First-principles data

At the SCAN+rVV10 level, the tungsten molybdenum chromium carbide WMo2CrC4 (Imm2) (Imm2 configuration, 44% heteroatomic pairs) (remark: doubtful: it includes the strain energy of another functional's geometry) shows a ΔH_f of -0.03 eV atom⁻¹.

According to PBEsol+DMFT, the iron cobalt nickel silicide Fe2Co5Ni2Si (P4/mmm) has a max. long-lived d moment (PM state) of 1.180 Bohr magnetons, a largest unscreened (instantaneous) d-shell local moment of 2.110 Bohr magnetons and a QP mass enhancement of 2.155.